DFT results

r²SCAN+rVV10 run on CdPbI4 (space group R-3m) finished: lowest q = 0 optical phonon frequency ν_opt (minus sign if imaginary) = 15.71 1/cm
DFT (LDA) run on cubic diamond (C), -1.5% uniaxial strain along [110] finished: lowest q = 0 optical phonon frequency ν_opt (minus sign if imaginary) = 1322 1/cm, average ε∞ = 5.752, long-wavelength index of refraction (isotropic average) = 2.398; vs measured: unstrained C (diamond, Fd-3m): electronic permittivity = 5.7 (square of refractive index), refractive index = 2.417 (visible light)
PET-MAD-S 1.6 (machine-learned potential) run on Sc2InN3 (space group I4/mmm) finished: lowest q = 0 optical phonon frequency ν_opt (minus sign if imaginary) = 145.6 1/cm
DFT-PBE run on ordered SnS0.5Se0.5 (space group Pmm2), -1.5% uniaxial strain along [010], other dimensions held finished: lowest q = 0 optical phonon frequency ν_opt (minus sign if imaginary) = -27.72 1/cm